crystal & symmetry & case & functional & electron affinity [eV] \\
\hline
Sn$_2$TiO$_6$(101) surface & P4$_2$/mnm, no. 136 & terminated by O over SnO, from the bulk band edges & DFT (r2SCAN) & 5.11 \\
Cr$_2$CuO$_4$(001) surface & I4$_1$/amd, no. 141 & terminated by Cu over Cr$_2$O$_4$, from the bulk band edges & DFT (r2SCAN) & 4.23 \\
AgBF$_4$(100) surface & Pnma, no. 62 & terminated by F over Ag, from the bulk band edges & DFT (r2SCAN) & 3.47 \\
Ba5P4 & Pnma & (100) surface, ending in 2 Ba over 2 Ba and P, from the bulk band edges & hybrid DFT (HSE06) & 0.75 \\